Formula	Case	Functional	Remark	Ionisation energy (from the bulk band edge, polarization's positive face) [eV]	Ionisation energy (from the bulk band edge, polarization's negative face) [eV]
polar o-phase (Pca21) ZrO₂ (001) film with 6 layers of metal ions and vacuum on both sides	biaxially strained by -3%, positive and negative faces capped with OH⁻ and H⁺ respectively, 1 of each per 25 Å² cell, polar axis [001]	r²SCAN+rVV10	the same calculation in HSE06 missed its lab check; sensitive to the arrangement of H; the k-mesh can miss a band edge	6.58	7.32